Computed values

bare Co(0001), surface Co atom (bonded to 9 Co, and to C of the adsorbate; level with the adsorbate-free surface's top heavy atom; one of 6 alike) beside reacted Mo(CO)6 (split into C5MoO5 (on Co) and CO (on Co)), coverage 1.19 per nm² / PBEsol ΔSCF on r2SCAN+rVV10 geometries (remark: its lab check passed, but had no case like this; other products may be lower; about the mean of a spin-split line) / Co 2p3/2 CLS relative to the substrate component -0.17 eV
bare CoSi2(111), ending in a Si-Co-Si trilayer, Co atom (bonded to 7 C, and to Si of the surface) of intact adsorbed CoCp(CO)2, coverage 0.91 per nm² / PBEsol ΔSCF on r2SCAN+rVV10 geometries (remark: its lab check passed, but had no case like this; partly dissociated, with a bond stretched by over 18%; less sure for a transition metal in a compound) / Co 2p3/2 CLS relative to the substrate component 0.99 eV